Computed values

Q: What does optB88-vdW give for Mn4Fe3Ni (P-4m2)?
A: The N(E) within ~0.2 eV of EF is 1.507 states/eV per atom, the DOS spin polarization near EF is 9.03 % and the largest single-site spin moment (m_max) is 1.258 Bohr magnetons.

Q: What does DFT (LDA) give for the W-Ru compound WRu8 (#139)?
A: The N(E) within ~0.2 eV of EF is 1.066 states/eV per atom.

Task: estimate the rev-vdW-DF2 result for the platinum silver bromide PtAgBr6 (#12).
Answer: N(E) within ~0.2 eV of EF 0.428 states/eV per atom

Task: estimate the r2SCAN-L result for the Ta-Cu compound Ta9Cu (#65).
Answer: N(E) within ~0.2 eV of EF 1.259 states/eV per atom

Task: estimate the TM result for the Nb-Mn-Fe compound Nb4Mn3Fe (#47) (+1.6% biaxial strain in the (010) plane).
Answer: N(E) within ~0.2 eV of EF 0.591 states/eV per atom, DOS spin polarization near EF 44.85 % and largest single-site spin moment (m_max) 1.089 Bohr magnetons

Task: estimate the MVS result for the Ir-Hg compound Ir7Hg (#225) (-1.5% biaxial strain in the (111) plane).
Answer: N(E) within ~0.2 eV of EF 0.804 states/eV per atom

Task: estimate the DFT (PBEsol) result for the Ba-Ir-Cu-Cd compound Ba2IrCuCd4 (#38).
Answer: N(E) within ~0.2 eV of EF 0.513 states/eV per atom

Q: What does WC give for delta-Pd2Al3 (P-3m1)?
A: The N(E) within ~0.2 eV of EF is 0.231 states/eV per atom.

Q: What does BEEF-vdW give for Pd2Cd (C2/m) (on the lattice of Pd2In)?
A: The N(E) within ~0.2 eV of EF is 0.414 states/eV per atom.

Task: estimate the optB88-vdW result for Hg9Li (Pmmm) (on the lattice of Ag9Li) (remark: doubtful).
Answer: N(E) within ~0.2 eV of EF 0.291 states/eV per atom

Q: What does WC give for Heusler MnCu2Sb?
A: The N(E) within ~0.2 eV of EF is 0.446 states/eV per atom, the average Fermi velocity is 4.538 10⁵ m/s, the DOS spin polarization near EF is -33.87 % and the largest single-site spin moment (m_max) is 3.667 Bohr magnetons.

Task: estimate the DFT (r2SCAN) result for the Pd-Zn-In compound Pd3Zn2In (#123) (-2.4% uniaxial strain along [100]).
Answer: N(E) within ~0.2 eV of EF 0.320 states/eV per atom, strain energy per atom 0.212 meV/atom and σ_uniaxial (tensile > 0) -0.392 GPa

Task: estimate the SCAN+rVV10 result for In4AlNSb4 (#160).
Answer: N(E) within ~0.2 eV of EF 0.143 states/eV per atom

Q: What does DFT (PBEsol) give for the yttrium iron oxide Y2FeO4 (#139)?
A: The N(E) within ~0.2 eV of EF is 0.281 states/eV per atom, the DOS spin polarization near EF is -64.53 % and the largest single-site spin moment (m_max) is 2.257 Bohr magnetons.

Q: What does WC give for Ta2AlC MAX phase (#194) (at 15 GPa)?
A: The N(E) within ~0.2 eV of EF is 0.308 states/eV per atom.

Q: What does hybrid DFT (HSE06) give for GdCu2Al3 (P6/mmm)?
A: The N(E) within ~0.2 eV of EF is 0.187 states/eV per atom, the DOS spin polarization near EF is 10.72 % and the largest single-site spin moment (m_max) is 7.156 Bohr magnetons.